Calculated properties

| Compound | Symmetry | System | Theory | Remark | Result |
|---|---|---|---|---|---|
| La3RhIn3Sn2 | #157 | - | r2SCAN meta-GGA | - | a-axis length 7.767 Å; c 4.627 Å |
| WCrO4 | #65 | Sb_W, 1 in 4 | r2SCAN+rVV10 | not the ground state; doubtful: the cells may differ in a second way, such as a distortion that only some of them made, so their differences needn't come from the stated change | DOS near E_F (about ±0.4 eV) 0.119 states/eV per atom; spin polarization P close to the Fermi level 46.70 %; net spin magnetisation per cell 13 μB |
| Sc6RuGe2 | #189 | (10-10) slab, 18.7 Å film | r2SCAN meta-GGA | - | DOS near E_F (about ±0.2 eV) 0.800 states/eV per atom |
| Hf2GaN | R-3m | - | PET-OMat-S (machine-learned potential) | - | volume 16 Å3/atom |
| Sc2FeIr5B2 | #127 | Ga_B, 1 in 8 | DFT (PBEsol) | - | DOS near E_F (about ±0.4 eV) 0.469 states/eV per atom; spin polarization P close to the Fermi level -7.91 %; net spin magnetisation per cell 15.83 μB; maximum site-projected spin moment 3.091 μB |
| Mg12RhIn3 | #123 | Pb_In (site 2 of 2), 1 in 6 | optB88-vdW | - | DOS near E_F (about ±0.4 eV) 0.428 states/eV per atom |
| Nb8Rh | I4/mmm | (110) surface, 6.8 Å film | HSE06 hybrid DFT | - | theoretical band gap 0.0 eV |
| Nb2SnPb3 | #43 | - | HSE06 hybrid DFT | - | theoretical band gap 0.0 eV |
| Ag3Cu2 | #99 | - | PET-MAD-S 1.6 (machine-learned potential) | without LO-TO splitting | highest-frequency Γ mode without LO–TO splitting 217 cm⁻¹ |
| NaAuC2 | #187 | - | DFT (PBEsol) | - | a-axis length 4.391 Å; theoretical density 4.687 g/cm³; ⟨d_NN⟩ 1.768 Å; Na–neighbour distance averaged over the 6 closest atoms 2.611 Å |
| TiCoSi | #157 | W_Si (next to 6 Co and 3 Ti), 1 in 9 | PET-OMAD-S (machine-learned potential) | - | substitution energy 3.1 eV |
| ScPt2In | - | (110) film, about 7 Å thick, with Cd for the outermost In | optB86b-vdW | - | DOS near E_F (about ±0.2 eV) 0.367 states/eV per atom |
| Zr3MoRh2 | #123 | V_Mo×, 24-atom cell, from the pure elements | MS-PBEl | doubtful: it includes the strain energy of another functional's geometry | formation energy E_f 1.4 eV |
| Ge4HfSnO8 | #10 | V_Ge× (site 1 of 2), 42-atom cell | HSE06 hybrid DFT | - | theoretical maximum gap around the Fermi energy 1.620 eV; theoretical energy of the lowest unoccupied state relative to the highest occupied state 1.620 eV |
| HfTa3WC5 | #107 | (110) slab, 8.9 Å film | HSE06 hybrid DFT | - | WF 3.5 eV |
| IrCo2Al4 | #166 | N_i×, 28-atom cell | DFT (PBEsol) | - | DOS near E_F (about ±0.4 eV) 0.582 states/eV per atom |
| Hf3Zr2TiGe3 | #38 | - | MACE-MPA-0 (machine-learned potential) | - | B_0 137 GPa |
| BaRh2Zn | #166 | (11-20) slab, 8.8 Å film | r2SCAN meta-GGA | - | surface energy per unit area 1.1 J/m2 |
| HfNb2Mo | #123 | - | DFT (PBEsol) | - | DOS near E_F (about ±0.2 eV) 1.197 states/eV per atom; average Fermi velocity 4.267 10⁵ m/s; polycrystalline shear modulus in the Voigt-Reuss-Hill approximation 52.13 GPa; E_Hill 141.9 GPa; single-crystal elastic constant C11 291.9 GPa; single-crystal elastic constant C12 114.2 GPa |
| MnPd2O6 | #162 | V_O×, 27-atom cell | optB86b-vdW+U | - | net spin magnetisation per cell 8.997 μB; maximum site-projected spin moment 3.243 μB |
| GdScO3 | #62 | Er_Gd, 1 in 8 | DFT (PBEsol) | - | net spin magnetisation per cell 52 μB; maximum site-projected spin moment 6.774 μB |
| VSiSb | #129 | (100) slab, 3.5 Å film | r2SCAN+SOC | - | CBM depth below vacuum 4.5 eV |
| Zr2TaSeS4Te | #8 | - | r2SCAN+D3(BJ) | - | B_0 34 GPa |
| HgZn3STe3 | #38 | (010) slab, 17.0 Å film | DFT (PBEsol) | - | CBM depth below vacuum 4.9 eV |